When an O atom (bonded to 3 Ga at 1.86 to 1.96 Å) in amorphous In-Ga oxide (In:Ga = 1:1) (defect-free, quenched sample 6) is calculated with r2SCAN with semicore states (remark: such values missed their lab check; a learned potential made the glass), the electric quadrupole coupling constant C_Q of the O-17 nucleus is 3.98 MHz.